{"formula": "CHNH/Ru(101̄1)", "xc": "rev-vdW-DF2", "Bader charge on the adsorbate (net) [e]": -0.56, "work-function difference between the surface with and without the adsorbate, one adsorbate per 0.93 nm² [eV]": -0.55, "highest harmonic wavenumber of the adsorbate [cm-1]": 3362}
{"formula": "C₂F₆ adsorbate on a hydroxylated α-Al₂O₃(0001) surface with a bridging OH coverage of 15.3 per nm²", "case": "intact molecule, surface coverage 0.73 nm^-2", "xc": "r2SCAN+rVV10", "Bader charge on the adsorbate (net, positive for electron loss) [e]": -0.02, "VL shift upon adsorption [eV]": 0.01}
{"formula": "GaCl3 adsorbed on bare wurtzite ZnO(10-10)", "case": "coverage 0.75 per nm², intact", "xc": "r2SCAN+rVV10", "Bader charge on the adsorbate (net, positive for electron loss) [e]": -0.01, "VL shift upon adsorption [eV]": 0.33}
{"formula": "SiMe3(NMe2) adsorbed on Si(111), with one Cl on each top Si atom", "case": "coverage 0.87 per nm², intact", "xc": "r2SCAN+rVV10", "Bader charge on the adsorbate (net, positive for electron loss) [e]": 0.04, "VL shift upon adsorption [eV]": -0.18}
{"formula": "CH₂CHO/Cu(111)", "xc": "rev-vdW-DF2", "Bader charge on the adsorbate (net) [e]": -0.52, "work-function difference between the surface with and without the adsorbate, one adsorbate per 0.9 nm² [eV]": -0.42, "highest harmonic wavenumber of the adsorbate [cm-1]": 3109}
{"formula": "SiHN(CH₃)₂/W(110)", "xc": "rev-vdW-DF2", "Bader charge on the adsorbate (net) [e]": -0.44, "work-function difference between the surface with and without the adsorbate, one adsorbate per 1.14 nm² [eV]": -0.77, "highest harmonic wavenumber of the adsorbate [cm-1]": 2980}
{"formula": "HF/TaC(100) adsorption system with a bare substrate", "case": "intact molecule, surface coverage 0.78 nm^-2", "xc": "r2SCAN+rVV10", "remark": "at best metastable, as a reacted form is lower in r2SCAN+rVV10", "Bader charge on the adsorbate (net, positive for electron loss) [e]": -0.09, "change in surface work function due to the adsorbate [eV]": 0.11}
{"formula": "surface-bound CH₂OH on IrSi (011) in the b < a < c axis setting, Si-terminated", "xc": "rev-vdW-DF2", "Bader charge on the adsorbate (net) [e]": -0.35, "work-function difference between the surface with and without the adsorbate, one adsorbate per 1.57 nm² [eV]": -0.45, "highest harmonic wavenumber of the adsorbate [cm-1]": 3552}
{"formula": "C(ads) on CoSi₂(110), Co/Si-terminated", "xc": "rev-vdW-DF2", "Bader charge on the adsorbate (net) [e]": -1.98, "work-function difference between the surface with and without the adsorbate, one adsorbate per 1.21 nm² [eV]": 0.03, "highest harmonic wavenumber of the adsorbate [cm-1]": 806}
{"formula": "atomic H adsorbed on GaN(0001), with three Cl for every four top Ga atoms", "case": "θ = 0.95 nm⁻²", "xc": "r2SCAN+rVV10", "remark": "the slab has an unscreened polarization field; a bond of the surface opens", "Bader charge on the adsorbate (net, positive for electron loss) [e]": 0.28, "VL shift upon adsorption [eV]": 0.04, "absolute Hirshfeld spin moment of the adsorbate [μ_B]": 0.04}
{"formula": "HfCl₄ on alpha-cristobalite SiO₂(101) bearing 4.9 surface NH₂ groups per nm²", "case": "intact molecule, surface coverage 0.61 nm^-2", "xc": "r2SCAN+rVV10", "remark": "the surface is metastable, as it has a lower form", "Bader charge on the adsorbate (net, positive for electron loss) [e]": -0.12, "VL shift upon adsorption [eV]": 1.17}
{"formula": "cyclo[C(CH₂CH₃)CH₂CH₂CH₂CH₂](ads) on NiAl(110), Al/Ni-terminated", "xc": "rev-vdW-DF2", "Bader charge on the adsorbate (net) [e]": -0.63, "work-function difference between the surface with and without the adsorbate, one adsorbate per 0.94 nm² [eV]": -0.37, "highest harmonic wavenumber of the adsorbate [cm-1]": 2998}
{"formula": "PH₃/diamond(100)-(2×1) with one H on every dimer atom", "case": "intact molecule, surface coverage 0.99 nm^-2", "xc": "r2SCAN+rVV10", "Bader charge on the adsorbate (net, positive for electron loss) [e]": 0.00, "VL shift upon adsorption [eV]": 0.00}
{"formula": "CH3CH adsorbed on Si-terminated TiSi(210) (axes b < c < a)", "xc": "rev-vdW-DF2", "Bader charge on the adsorbate (net) [e]": -1.13, "work-function difference between the surface with and without the adsorbate, one adsorbate per 0.97 nm² [eV]": -0.45, "highest harmonic wavenumber of the adsorbate [cm-1]": 3004}
{"formula": "CH₂F₂(ads) on clean Ir(111)", "case": "intact molecule, surface coverage 0.98 nm^-2", "xc": "r2SCAN+rVV10", "Bader charge on the adsorbate (net, positive for electron loss) [e]": -0.03, "change in surface work function due to the adsorbate [eV]": -0.49}
{"formula": "OSiO adsorbed on CsCl-type RuSi(110) with Ru/Si termination", "xc": "rev-vdW-DF2", "remark": "the surface itself rearranges; a pose that displaces a surface atom is lower", "Bader charge on the adsorbate (net) [e]": -1.09, "work-function difference between the surface with and without the adsorbate, one adsorbate per 0.97 nm² [eV]": 0.32, "highest harmonic wavenumber of the adsorbate [cm-1]": 911}
{"formula": "Ni(EtCp)2 adsorbed on Ni-terminated δ-Ni2Si(100) (axes b < a < c) precovered with 22.9 Ni per nm²", "case": "lateral cell area: 1.57 nm²", "xc": "rev-vdW-DF2", "Bader charge on the adsorbate (net) [e]": 0.11, "ΔΦ (after minus before adsorption) [eV]": -1.12, "highest harmonic wavenumber of the adsorbate [cm-1]": 3152}
{"formula": "Al(CH₃)₂ClF* on Al/Rh-terminated RhAl(110)", "xc": "rev-vdW-DF2", "Bader charge on the adsorbate (net) [e]": -0.77, "work-function difference between the surface with and without the adsorbate, one adsorbate per 1.01 nm² [eV]": -0.08, "highest harmonic wavenumber of the adsorbate [cm-1]": 3012}
{"formula": "Mo(CO)₆ on clean α-MoO₃(010)", "case": "intact molecule, surface coverage 0.77 nm^-2", "xc": "r2SCAN+rVV10", "Bader charge on the adsorbate (net, positive for electron loss) [e]": 0.02, "VL shift upon adsorption [eV]": -0.22}
{"formula": "EtI adsorbed on bare Mo(110)", "case": "intact molecule, surface coverage 0.89 nm^-2", "xc": "r2SCAN+rVV10", "remark": "at best metastable, as a reacted form is lower in r2SCAN+rVV10", "Bader charge on the adsorbate (net, positive for electron loss) [e]": -0.18, "change in surface work function due to the adsorbate [eV]": -0.90}
{"formula": "SiMe3(OEt) adsorbed on TiN(111), with a full layer of O in the places of the next N", "case": "intact molecule, surface coverage 1.08 nm^-2", "xc": "r2SCAN+rVV10", "remark": "an idealized termination; a bond of the surface opens", "Bader charge on the adsorbate (net, positive for electron loss) [e]": 0.15, "change in surface work function due to the adsorbate [eV]": -2.65}
{"formula": "H2S adsorbed on Si0.5Ge0.5(100)-(2×1), with one H on each dimer atom", "case": "coverage 0.82 per nm², intact", "xc": "r2SCAN+rVV10", "remark": "one random arrangement of the alloy", "Bader charge on the adsorbate (net, positive for electron loss) [e]": -0.01, "VL shift upon adsorption [eV]": -0.02}
{"formula": "OH adsorbed on hydroxylated rutile SnO2(110), with 4.7 terminal OH and 4.7 bridging OH per nm²", "case": "intact molecule, surface coverage 0.78 nm^-2", "xc": "r2SCAN+rVV10", "remark": "at best metastable, as a reacted form is lower in r2SCAN+rVV10", "Bader charge on the adsorbate (net, positive for electron loss) [e]": -0.20, "VL shift upon adsorption [eV]": -0.05, "absolute Hirshfeld spin moment of the adsorbate [μ_B]": 0.67}
{"formula": "AlH3(N(CH3)3) adsorbed on Al-terminated θ-CuAl2(001) precovered with 2.2 acac per nm²", "case": "1.83 nm² cell, acac: acetylacetonate", "xc": "rev-vdW-DF2", "remark": "the surface itself rearranges; the layer rearranges into a higher form than its reference, and a lower one may exist; the layer has a lower arrangement that the search missed", "Bader charge on the adsorbate (net) [e]": -0.69, "ΔΦ (after minus before adsorption) [eV]": -0.88, "highest harmonic wavenumber of the adsorbate [cm-1]": 3047}
{"formula": "MgCp2 adsorbed on bare anatase TiO2(101)", "case": "intact molecule, surface coverage 0.86 nm^-2", "xc": "r2SCAN+rVV10", "remark": "partly dissociated, with a bond stretched by over 18%", "Bader charge on the adsorbate (net, positive for electron loss) [e]": 0.27, "VL shift upon adsorption [eV]": -0.20}
{"formula": "BCl₃ on an initially clean, non-crystalline InGaZnO₄ surface", "case": "intact molecule, surface coverage 0.86 nm^-2", "xc": "r2SCAN+rVV10", "remark": "partly dissociated, with a bond stretched by over 18%; one small patch, and a learned potential made the glass; at best metastable, as a reacted form is lower in r2SCAN+rVV10", "Bader charge on the adsorbate (net, positive for electron loss) [e]": 0.13, "VL shift upon adsorption [eV]": 0.07}
{"formula": "CH3N(CH2)CH2 adsorbed on Pt(111)", "xc": "rev-vdW-DF2", "Bader charge on the adsorbate (net) [e]": 0.13, "work-function difference between the surface with and without the adsorbate, one adsorbate per 1.29 nm² [eV]": -1.07, "highest harmonic wavenumber of the adsorbate [cm-1]": 3051}
{"formula": "hydroxylated monoclinic ZrO₂(1̄11) (4.5 bridging OH per nm²) with adsorbed C₂H₆", "case": "intact molecule, surface coverage 0.75 nm^-2", "xc": "r2SCAN+rVV10", "Bader charge on the adsorbate (net, positive for electron loss) [e]": -0.01, "VL shift upon adsorption [eV]": -0.12}
{"formula": "SiMe3(NMe2) adsorbed on fluorinated monoclinic HfO2(001), with 7.6 bridging F per nm²", "case": "intact molecule, surface coverage 0.95 nm^-2", "xc": "r2SCAN+rVV10", "remark": "one of several forms of this termination; the surface is metastable, as it has a lower form", "Bader charge on the adsorbate (net, positive for electron loss) [e]": 0.13, "VL shift upon adsorption [eV]": -0.97}
{"formula": "C₂H₅ on (010)-oriented NiSi with a mixed Ni/Si terminating layer (crystal axes chosen so that b < a < c)", "xc": "rev-vdW-DF2", "Bader charge on the adsorbate (net) [e]": -0.64, "work-function difference between the surface with and without the adsorbate, one adsorbate per 1.16 nm² [eV]": -0.23, "highest harmonic wavenumber of the adsorbate [cm-1]": 2997}
{"formula": "acetylacetone (enol) adsorbed on bare Ge(100), with buckled dimers (p(2×2))", "case": "intact molecule, surface coverage 0.78 nm^-2", "xc": "r2SCAN+rVV10", "Bader charge on the adsorbate (net, positive for electron loss) [e]": -0.84, "VL shift upon adsorption [eV]": -0.22}
{"formula": "N₂H₄ adsorbed on Rh(111) with a precoverage of 4.0 NH nm⁻²", "case": "lateral cell area: 1.01 nm²", "xc": "rev-vdW-DF2", "Bader charge on the adsorbate (net) [e]": 0.18, "ΔΦ (after minus before adsorption) [eV]": -0.30, "highest harmonic wavenumber of the adsorbate [cm-1]": 3381}